Computed values

## lanthanum copper antimonide La6Cu5Sb8 [I-4], (001) surface plane
r2SCAN results
E_surf: 0.82 J/m²

## W-Co-Ni compound WCo3Ni2 [P-62m]
r2SCAN results
remark: the magnetic order is undecided
maximum local moment m_max: 1.73 μ_B
saturation magnetisation μ_0M_s: 0.87 T
absolute value of the spin polarization at E_F: 31 %
magnetic energy difference ΔE = E_other − E_FM (lowest-energy other order): 3 meV per magnetic atom

## GeAs4Te7 [P-3m1]
r²SCAN+rVV10 results
bulk elastic modulus: 38 GPa

## ordered Mg0.8Cd0.2O [I4/m], face: (0 0 1), atoms: as cut
a search for surface states (r²SCAN) results
calculated total in-gap energy width of surface states: 0.61 eV
calculated extent of occupied surface states into the band gap: 0.00 eV
calculated extent of unoccupied surface states into the band gap: 0.61 eV

## Co-Ni-Be-Al compound CoNiBeAl [F-43m], H at an interstitial site
r2SCAN results
single-atom hydrogen binding energy in the host: -0.76 eV
relaxation volume of one H interstitial: 4.0 Å³
net spin moment change of the simulation cell after inserting one hydrogen atom: 0.12 μ_B

## ThV2SiCP [P4/mmm]
r2SCAN results
heat of formation: -0.81 eV per atom

## Sr2Ti2As2OF2 [I4/mmm]
r2SCAN results
bulk elastic modulus: 81 GPa

## cesium neodymium scandium sulfide Cs2NdScS4 [P2/c]
r²SCAN+rVV10 results
mean atomic volume: 28.2 Å³/atom

## Y5Zr4N8F2 [R-3m]
r²SCAN+rVV10 results
heat of formation: -2.33 eV per atom

## cobalt aluminum telluride CoAlTe [C2/m]
r²SCAN+rVV10 results
maximum local moment m_max: 1.81 μ_B
saturation magnetisation μ_0M_s: 0.00 T
magnetic energy difference ΔE = E_other − E_FM (lowest-energy other order): -9 meV per magnetic atom

## B4As3P [Pmn2_1]
HSE06 results
calculated smallest valence-to-conduction band separation at the same k-point: 1.77 eV
calculated energy gap including spin-orbit interaction: 1.62 eV
mass per unit volume: 4.76 g/cc
energy relative to competing phases: 30 meV atom⁻¹

## Nb-Ni compound NbNi5 [F-43m]
r2SCAN results
remark: the magnetic order is undecided
magnetic moment per atom: 0.12 μB/atom

## CrFe2Co4Pt9 [P4/mmm]
r2SCAN results
heat of formation: -0.24 eV per atom

## NaNb4C2N3 [R-3m]
r2SCAN results
heat of formation: -0.87 eV per atom

## Co-Nb-In compound Co2NbIn [Fm-3m]
r2SCAN results
heat of formation: -0.13 eV per atom

## Zn2Be2SeS3 [P2_1]
r²SCAN+rVV10 results
heat of formation: -1.03 eV per atom

## MgB2C2 [R-3c]
r2SCAN results
magnetic moment per atom: 0.00 μB/atom

## CaGd3Tb4N8 [R-3m]
r2SCAN results
G: 95 GPa
Young's modulus of elasticity: 236 GPa

## lithium indium selenide Li4In6Se11 [C2], As dopant on a Se site
the study of a defect (r²SCAN+rVV10, against HSE06's band edges) results
E_f(defect) at E_F = (E_V + E_C)/2 for the most favorable chemical potentials: 1.17 eV

## silver rhodium telluride AgRhTe4 [Cmcm], (001) surface plane, slab: large
RPBE results
ΔE_ads(OH) at the RPBE level: 0.76 eV
ΔE_ads(OOH) at the RPBE level: 4.04 eV
difference in adsorption energies ΔΔE_ads(OH − OOH) at the RPBE level: -3.29 eV

## SbB7O12 [P-1]
r2SCAN results
mean atomic volume: 12.7 Å³/atom

## potassium ruthenium gallium arsenide KRu4Ga2As2 [I4/mmm], (001) surface plane
r²SCAN+rVV10 results
workfunction: 1.60 eV

## lithium calcium magnesium fluoride LiCa7Mg16F48 [C2]
r2SCAN results
bulk elastic modulus: 62 GPa

## MgUHf22O24N16 [P1], (001) surface
r2SCAN results
E_surf: 1.28 J/m²